DFT results

CdPbSb2 (P-4m2), at 2 GPa by GGA-PBE → mean atomic volume 36.0 Å³ per atom